FeRhPd2 [P4/mmm]
functional: HSE
N(E) within ~0.2 eV of EF: 0.291 states/eV per atom
spin polarization P close to the Fermi level: -28.46 %
largest on-site spin moment: 3.607 μB